Calculated properties

According to DFT (PBEsol), the band of the bend of CH bonded to two O (mixed with the O-C stretch of CH bonded to two O; the higher in wavenumber of 2 such; one mode per cell) at the reacting site after the step O-HfCl3* + HCOOH → O-HfCl2(O2CH)* + HCl (earlier: HfCl4 binds at O-H and loses Cl as HCl) on α-cristobalite SiO2(101) with 4.9 single silanols per nm² (1.6 nm² cell) (remark: not checked against measurements; another conformer than in r2SCAN+rVV10; the product may have lower forms) has an infrared intensity (per cell, field normal to the surface) of 36 km/mol.